When CS$_{2}$ [Cmce, No. 64] (-0.8% equibiaxial strain in (001)) is calculated with rVV10, the volume is 25 Å³ per atom. When Al$_{2}$NbO$_{8}$Ta [Cm, No. 8] is calculated with r2SCAN, the volume is 12 Å³ per atom. We ran r2SCAN on FeSn$_{4}$ [P4/mcc, No. 124] (+0.5% equibiaxial strain in (001)) (remark: doubtful) and found that its volume is 23 Å³ per atom. We ran PBEsol on NW$_{3}$ [P6$_{3}$22, No. 182] (at 12 GPa) and found that its volume is 13 Å³ per atom. When Al$_{2}$Ga$_{3}$N$_{2}$Sb$_{3}$ [I$\bar{4}$m2, No. 119] is calculated with PBEsol, the volume is 20 Å³ per atom. When Cd$_{4}$S$_{2}$SeSn$_{4}$Te$_{5}$ [P2/m, No. 10] is calculated with PET-OMat-S (machine-learned potential), the volume is 28 Å³ per atom. We ran SevenNet-l3i5 (machine-learned potential) on Hg$_{5}$MgS$_{6}$ [R32, No. 155] and found that its volume is 26 Å³ per atom. We ran PBEsol0 on CaSeTeZn [R3m, No. 160] and found that its volume is 31 Å³ per atom. When FeMnSi$_{2}$Y [F222, No. 22] (at 12 GPa) is calculated with PBEsol, the volume is 14 Å³ per atom. When C$_{4}$HfTaW$_{2}$ [C2/m, No. 12] (+1.6% equibiaxial strain in (001)) is calculated with OFR2, the volume is 11 Å³ per atom. We ran r2SCAN on AlAs$_{3}$Ga$_{3}$P [Pmm2, No. 25] (under uniaxial strain of -1.5% in the [100] direction) and found that its volume is 22 Å³ per atom. We ran PET-OMat-S (machine-learned potential) on CuGa$_{4}$Ru$_{5}$ [P4/mmm, No. 123] and found that its volume is 14 Å³ per atom.